cubic zinc sulfide, interstitial hydrogen (H(i)), charge -1, atom: S with 4 Zn at 2.31 to 2.67 Å, 4.5 Å from the defect; r²SCAN; net Bader charge on S in the ground state: -0.94 e; S Bader charge variation ΔQ with respect to the perfect lattice: 0.00 e